DFT results

crystal	symmetry	case	method	atomic volume [Å^3/atom]
rhombohedral Sn2Si3C4Ge	No. 160	(0001) biaxial strain, ε = -0.5%	LDA	13.8